Q: What does hybrid DFT (HSE06) give for LaAgZnGa$_{2}$ in I$\bar{4}$m2?
A: The theoretical bandgap is 0.0 eV.

Task: estimate the HISS result for YAg5 in F-43m.
Answer: theoretical bandgap 0.0 eV